First-principles data

Formula, Method, Shortest distance across [Å]
Fm-3m Cu(100) on P4/nmm BaHfN2(001), r2SCAN+rVV10, 1.87